the reaction cyclo[CH(Si)CHCHCHCH]* → (Cp)* + Si* on Si-terminated ZrSi2(021) (axes c < a < b) was studied in optB88-vdW//rev-vdW-DF2 (remark: not checked against measurements), where its reaction energy at infinite separation of the adsorbed species equals -0.22 eV.
Within optB88-vdW//r2SCAN+rVV10, the reaction [C6H6N]* + Hf(NMe2)4 → NMe2* + [C6H6N]Hf(NMe2)3 (Hf(NMe2)4 = tetrakis(dimethylamido)hafnium) at a full inhibitor layer of aniline (bound by aniline + OH* → C6H6N* + H2O; 3.6 per nm²), less one molecule per cell, on wurtzite CoO(0001) with 5.7 bridging OH per nm² (a model of native cobalt oxide) (surface cell area 1.40 nm²) (remark: not checked against measurements; in the adsorbed product the ligand only bridges to the surface; this method nearly closes the oxide's gap) is found to have a ΔEr for forming the adsorbed products from the non-interacting reactants of -1.20 eV.
Within r2SCAN+rVV10//rev-vdW-DF2, the CHCHC* → CHC* + CH* reaction on nickel-terminated δ-Ni2Si(100) (axes b < a < c) (remark: not checked against measurements) is found to have a reaction energy at infinite separation of the adsorbed species of 1.21 eV.
Within RPBE//rev-vdW-DF2, the elementary step Al(C2H5)3F* + TiF3* → Al(C2H5)2F* + Ti(C2H5)F3* on the Al-terminated (110) surface of γ-TiAl (remark: this method puts whole depositions too far uphill; may include the slab's own magnetism) is found to have a reaction energy at infinite separation of the adsorbed species of -0.59 eV.
Within ωB97M-V//r2SCAN+rVV10, the etch step *Hf + *OH + HF(g) + HF(g) → *Hf-F + HF(g) + H2O(g) (HF turning OH into H2O, with a second HF as the proton's relay) on hydroxylated HfO2(-111) in the monoclinic phase, with terminal OH at 2.3 per nm², bridging OH at 2.3 per nm² and H2O at 2.3 per nm² (1.31 nm² supercell) (remark: not checked against measurements) is found to have a reaction energy ΔE = E(separated products) − E(separated reactants) of -0.25 eV and an E_rxn at the best site found, isolated reactants to isolated products of -0.48 eV.
Within rev-vdW-DF2, the reaction Ir(CH3NC(CH2)NCH3)* → Ir* + CH3NC(CH2)NCH3* on Si-terminated IrSi(011) (axes b < a < c) (remark: this method puts whole depositions too far uphill) is found to have a reaction energy at infinite separation of the adsorbed species of 0.74 eV.
The reaction phenol → OPh* + H* (by O-H scission, opening one of the surface's Si-O bonds) on SiOCH model surface of methylated a-SiO2 (2.8 Si-CH3/nm², 1.4 OH/nm²) (surface cell area 1.45 nm²) was studied in ωB97M-V//r2SCAN+rVV10 (remark: not checked against measurements; one patch of a glass that a learned potential made; the slab may have a lower form), where its ΔEr for forming the adsorbed products from the non-interacting reactants equals -0.92 eV.
the reaction Rh(cod)(Cp)* → Rh(cod)* + (Cp)* on Rh(111) (cod: 1,5-cyclooctadiene) was studied in RPBE//rev-vdW-DF2 (remark: this method puts whole depositions too far uphill), where its reaction energy at infinite separation of the adsorbed species equals -1.43 eV.
Within RPBE//rev-vdW-DF2, the reaction Mo(CH3NCH2)(N(CH3)2)* → Mo(N(CH3)2)* + CH3NCH2* on Mo(111) (remark: this method puts whole depositions too far uphill) is found to have a reaction energy at infinite separation of the adsorbed species of -0.04 eV.
Within rev-vdW-DF2//r2SCAN+rVV10, the etch step *OH + *OH → *O + H2O(g) (H2O forming from OH and a neighbouring OH; once the site has reacted with 2 HBr) on bare (0001)-oriented α-Al2O3 surface (cell area 1.37 nm²) (remark: not checked against measurements; the initial surface may have a lower form) is found to have an energy of reaction to form the isolated products of 2.58 eV.
The reaction [CH3S]* + Ru(tmm)(CO)3 → [CH3S]Ru(tmm)(CO)2* + CO (Ru(tmm)(CO)3 = tricarbonyl(trimethylenemethane)ruthenium) at a full inhibitor layer of methanethiol (bound by MeSH → CH3S* + ½ H2; 6.3 per nm²) on clean (0001) surface of ruthenium (surface cell area 1.57 nm²) was studied in rev-vdW-DF2//r2SCAN+rVV10 (remark: not checked against measurements), where its ΔEr for forming the adsorbed products from the non-interacting reactants equals 1.51 eV.
Within HSE06-D3(BJ)//r2SCAN+rVV10, the reaction Hf(NMe2)4 → Hf(NMe2)3* + NMe2* (Hf(NMe2)4 = tetrakis(dimethylamido)hafnium) at a full inhibitor layer of butanethiol (bound by BuSH + OH* → C4H9S* + H2O; 4.1 per nm²) on amorphous MoO3, OH coverage 4.1 nm⁻² (native MoOx model) (surface cell area 1.46 nm²) (remark: not checked against measurements; a structure isn't fully relaxed; a surface atom is drawn up, over an unknown barrier; in the adsorbed product the ligand only bridges to the surface; includes a rearrangement of the surface; its electronic state is in doubt; one patch of a glass that a learned potential made) is found to have a ΔEr for forming the adsorbed products from the non-interacting reactants of -0.07 eV.
The reaction HfCp(NMe2)3 → C11H22HfN3* + H* (by C-H scission; HfCp(NMe2)3 = (cyclopentadienyl)tris(dimethylamido)hafnium) at a full inhibitor layer of diethyl sulfide (bound by Et2S → C4H9S* + ½ H2; 2.7 per nm²) on clean (111) surface of copper (surface cell area 1.48 nm²) was studied in optB88-vdW//r2SCAN+rVV10 (remark: not checked against measurements; a product has no bond to the surface, and might desorb), where its ΔEr for forming the adsorbed products from the non-interacting reactants equals 0.33 eV.
Within r2SCAN+rVV10//rev-vdW-DF2, the decomposition of surface-bound Zn(N(CH3)2) to an adsorbed zinc atom and adsorbed N(CH3)2 on the tungsten (110) surface (remark: this method puts whole depositions too far uphill) is found to have a reaction energy at infinite separation of the adsorbed species of -0.48 eV.
Within rev-vdW-DF2, the reaction C2H4* → 2 CH2* on Al/Co-terminated CoAl(110) (remark: not checked against measurements) is found to have a reaction energy at infinite separation of the adsorbed species of 0.62 eV.
Within optB88-vdW//rev-vdW-DF2, the dissociation of adsorbed CHC into adsorbed C2 and H on the N/Ti-terminated TiN(100) surface (remark: not checked against measurements) is found to have a reaction energy at infinite separation of the adsorbed species of 1.47 eV.